Li2Si (R-3m, #166), relaxed using the r2SCAN functional by DFT-HSE06 → ballistic conductance per area (across the (0001) plane) 0.190 ×10¹⁵ S/m², ballistic conductance per area (across the (10-10) plane) 0.387 ×10¹⁵ S/m², ballistic conductance per area (across the (11-20) plane) 0.381 ×10¹⁵ S/m², ballistic conductance per area (across the (10-11) plane) 0.381 ×10¹⁵ S/m²
amorphous InGaZnO4 (cooled at 3 K/ps), O atom (bonded to 2 In and 2 Zn; 3.62 Å from the defect) at interstitial H (charge -1; as H on metal; nearest metals Ga at 1.6 Å, Zn at 2.0 Å, Ga at 2.7 Å, Ga at 2.8 Å and Zn at 3.0 Å) by DFT-r2SCAN (remark: such values missed their lab check; a learned potential made the glass; usually not the lowest form at this charge) → quadrupole coupling C_Q of ¹⁷O -2.32 MHz, field-gradient asymmetry η 0.28
dissociation of adsorbed AlFI3 into adsorbed AlI3 and an adsorbed F atom on Al-terminated γ-TiAl(110) by harmonic transition-state theory on r2SCAN+rVV10//rev-vdW-DF2 (remark: the same calculation in rev-vdW-DF2 missed its lab check on barriers; the path may rise further; only an estimate, as no saddle converged; the slab's lower magnetic state isn't used; a reactant or product has no intact minimum; further bonds break past the saddle) → log10 of the forward rate constant in s⁻¹ (200 °C) 2.5, log10 of the forward rate constant in s⁻¹ (300 °C) 4.3, log10 of the forward rate constant in s⁻¹ (400 °C) 5.5
an isolated pair of neutral Be and In atoms, lowest electronic state found, spin-unrestricted by scalar-relativistic r2SCAN → net number of unpaired spins (0.9 Å apart) 3, net number of unpaired spins (1 Å apart) 3, net number of unpaired spins (1.1 Å apart) 3, net number of unpaired spins (1.2 Å apart) 3, net number of unpaired spins (1.3 Å apart) 3, net number of unpaired spins (1.4 Å apart) 3
hydroxyl-terminated bixbyite In2O3(111) with 3.4 bridging OH groups per square nanometer, N atom (in C9H24HfN3; bonded to 2 C and Hf) of the adsorbed product of the step O-H* + Hf(NEtMe)4 → O-Hf(NEtMe)3* + HNEtMe, surface concentration Γ = 0.56 nm⁻² by r2SCAN ΔSCF on r2SCAN+rVV10 geometries (remark: its lab check passed, but had no case like this; the product may have lower forms) → core-level N 1s binding energy (from the vacuum level of the adsorbate-free surface, calibrated to one measured line) 401.30 eV
LiRhGa2 (Fm-3m, #225), orientation-averaged, single crystal, diffuse surface scattering (p = 0) by r2SCAN with spin–orbit coupling + a Boltzmann size-effect model (remark: not checked against measurements; its bulk resistivity comes from a calculation that missed its lab check) → thin-film resistivity at 295 K (5 nm thick) 24.8 μΩ cm, thin-film resistivity at 295 K (10 nm thick) 20.8 μΩ cm, thin-film resistivity at 295 K (20 nm thick) 18.7 μΩ cm, thin-film resistivity at 295 K (50 nm thick) 17.6 μΩ cm
gas-phase dissociative ionization e⁻ + Rh(Me-amd)(CO) → Rh(Me-amd) + CO⁺ + 2 e⁻, Me-amd: N,N'-dimethylacetamidinato by ωB97M-V//ωB97X-D3(BJ) (remark: not checked against measurements; a ground state's spin is unsure) → thermochemical threshold energy at 0 K 16.37 eV
Ru(cyclo[C(CHCH3)CHCHCHCHCH])(chd) adsorbed on Ru(0001), chd: 1,3-cyclohexadiene by rev-vdW-DF2 (remark: this method missed its lab check) → formation energy (against Ru(s), CH4(g) and H2(g)) 10.86 eV
gas-phase reaction InH2(NHMe) → InH3 + HN=CH2 by ωB97M-V//PBE0-D3(BJ) (remark: not checked against measurements) → activation enthalpy at 298 K (one step) 142.3 kJ/mol, Gibbs energy of activation at 298 K and 1 bar (one step) 145 kJ/mol, Gibbs energy of activation at 500 K and 1 bar (one step) 147 kJ/mol, Gibbs energy of activation at 700 K and 1 bar (one step) 149 kJ/mol
Si32C16O48H32 model of organosilicate glass (SiCOH) in which one bridge in four is CH2, one He atom, lowest-energy solute site in one amorphous cell, centred 2.93 Å from the nearest atom of the solute-free host, minimum solute–host separation r(He–H) = 2.93 Å by PBE0-D3(BJ) on r2SCAN+rVV10 geometries (remark: not checked against measurements; the glass is a bond-switching model) → solution energy (from the free gas, negative if bound) -0.05 eV
the gas-phase reaction NbOCl3 → NbOCl2 + Cl by optB88-vdW//PBE0-D3(BJ) (remark: not checked against measurements) → reaction enthalpy at 298 K 450.7 kJ/mol
SiH3 adsorbed on amorphous SiO2 with 4.1 OH per nm², coverage 0.69 per nm², intact by RPBE-D3//r2SCAN+rVV10 (remark: the same calculation in r2SCAN+rVV10 missed its lab check; one small patch, and a learned potential made the glass; the surface is metastable, as it has a lower form) → adsorption energy (negative if bound) -0.36 eV
bare Ir(111), C atom (bonded to 3 H and C; C-C 1.51 Å) of intact adsorbed acetylacetone (enol), coverage 0.98 per nm² by r2SCAN ΔSCF on r2SCAN+rVV10 geometries (remark: not checked against measurements) → core-level C 1s binding-energy shift (relative to C bonded to 3 H and C in gaseous Hacac, 1.50 Å from its heavy neighbour, after adding the adsorbate-free surface's work function) -1.24 eV, initial-state part of the C 1s shift (relative to C bonded to 3 H and C in gaseous Hacac, 1.50 Å from its heavy neighbour, after adding the adsorbate-free surface's work function) 0.94 eV, final-state (screening) part of the C 1s shift (relative to C bonded to 3 H and C in gaseous Hacac, 1.50 Å from its heavy neighbour, after adding the adsorbate-free surface's work function) -2.18 eV
silicon on Al sites in the Al3Sc(111) / N-terminated WC-type TaN(0001) coincidence interface, one impurity atom per 0.87 nm², near-coincidence match of 1:4 surface cells, in-plane rotation 0°, misfit accommodated by straining TaN -1.6% and -1.6% by RPBE (remark: not checked against measurements; an idealized interface, with no sites tried inside the TaN) → segregation energy from a substitutional site in bulk Al3Sc (negative if bound) (most stable site) -0.11 eV
NH2/NH-terminated amorphous Si3N4 (4.3 NH2/nm², 4.3 NH/nm²), reaction N-H* + Hf(NMe2)4 → N-Hf(NMe2)3* + HNMe2 (Hf(NMe2)4 = tetrakis(dimethylamido)hafnium) at a full inhibitor layer of benzotriazole (bound by benzotriazole + NH2* → C6H4N3* + NH3; 3.4 per nm²), less one molecule per cell,, A = 1.16 nm² per cell by r2SCAN+rVV10 (remark: one patch of a glass that a learned potential made; the slab has a lower form) → reacting H-N distance at the transition state (shortest of 4) 1.01 Å, reacting H-N distance at the transition state (longest of 4) 3.64 Å, reacting Hf-N distance at the transition state (shorter of two) 2.16 Å, reacting Hf-N distance at the transition state (longer of two) 2.83 Å
bare CoSi2(111), ending in a Si-Co-Si trilayer, Si atom (in CH3Cl2Si; bonded to C and 2 Cl, and to Co of the surface) of reacted SiMeCl3 (split into CH3Cl2Si (on Co and Si) and Cl (on Co and Si)), coverage 0.91 per nm² by RPBE ΔSCF on r2SCAN+rVV10 geometries (remark: its lab check passed, but had no case like this; other products may be lower) → core-level Si 2p3/2 binding energy (from the Fermi level, calibrated to one measured line) 101.01 eV, core-level Si 2p3/2 binding-energy shift (relative to the substrate's own line) 1.51 eV
missing O atom near the interface of amorphous HfO2 with amorphous InGa3Zn2O8, a-InGa3Zn2O8 side, 6.3 Å from interface 1, local coordination 2 Ga + 1 In by TASK (remark: one site in one model; a nearby site is lower; a lower state of another sort isn't counted; a lower structure may be missing; the same calculation in HSE06 missed its lab check) → transition level above valence band of amorphous InGa3Zn2O8 (+2/0) 1.38 eV
the gas-phase ion-pair formation e⁻ + Mo(NtBu)2(OH) → Mo(NtBu)(OH)⁻ + NtBu⁺ (rearranged) + e⁻ by r2SCAN-D4//ωB97X-D3(BJ) (remark: not checked against measurements) → thermochemical threshold energy at 0 K 9.77 eV
C-covered RuAl(110) surface with Al/Ru termination (atomic C adlayer), in-plane cell area 1.01 nm² by RPBE//rev-vdW-DF2 (remark: not checked against measurements) → mean formation energy per adsorbate (1.0 per nm², against CH4(g) and H2(g)) 1.55 eV, mean formation energy per adsorbate (3.9 per nm², against CH4(g) and H2(g)) 1.49 eV, mean formation energy per adsorbate (4.9 per nm², against CH4(g) and H2(g)) 1.76 eV, mean formation energy per adsorbate (5.9 per nm², against CH4(g) and H2(g)) 1.98 eV, mean formation energy per adsorbate (7.9 per nm², against CH4(g) and H2(g)) 2.23 eV, mean formation energy per adsorbate (8.9 per nm², against CH4(g) and H2(g)) 2.41 eV
Si(111)(2×2) + 2.6 H/nm², adsorbed on the bare adatom–rest-atom surface, surface area of 1.53 nm² per cell by r2SCAN+rVV10 (remark: a rebuilt layer, which a real surface needn't reach) → mean Bader charge before the modification (surface Si bonded to 1 H of the added atoms) 0.05 e, mean Bader charge after the modification (surface Si bonded to 1 H of the added atoms) 0.71 e, mean length of the intact back bonds to Si before the modification (surface Si bonded to 1 H of the added atoms) 2.392 Å, mean length of the intact back bonds to Si after the modification (surface Si bonded to 1 H of the added atoms) 2.376 Å
gas-phase dissociative ionization e⁻ + SnMe(OMe) → SnMe + OCH3⁺ (rearranged) + 2 e⁻ by PBE0-D3(BJ)//ωB97X-D3(BJ) (remark: not checked against measurements) → thermochemical threshold energy at 0 K 10.55 eV
decomposition of chemisorbed or physisorbed Ti(NH)Cl4 to surface-bound Ti(NH)Cl3 and Cl on N/Ti-terminated TiN(100) by harmonic transition-state theory on rev-vdW-DF2 (remark: this method missed its lab check on barriers) → log10 of the forward rate constant in s⁻¹ (200 °C) 7.4, log10 of the forward rate constant in s⁻¹ (300 °C) 8.4, log10 of the forward rate constant in s⁻¹ (400 °C) 9.0, log10 of the backward rate constant in s⁻¹ (300 °C, per site at unit coverages) 1.8
O⁻ formation from gaseous NbOBr2 by electron-induced ion-pair dissociation, leaving NbBr2⁺ by CCSD(T)//ωB97X-D3(BJ) (remark: not checked against measurements; some of this molecule's thresholds have a large triples correction) → thermochemical threshold energy at 0 K 14.05 eV
the reaction Ni(tmeda)Cl2(g) + 4 SiH3Cl(g) → NiSi(s) + tmeda(g) + 3 SiCl2(g) + 6 H2(g), tmeda: tetramethylethylenediamine by r2SCAN+rVV10//rev-vdW-DF2 (remark: this method missed its lab check, putting depositions too far uphill) → electronic reaction energy 3.68 eV, reaction free energy with each gas at 1 bar (200 °C) 0.09 eV, reaction free energy with each gas at 1 bar (300 °C) -0.56 eV, reaction free energy with each gas at 1 bar (400 °C) -1.22 eV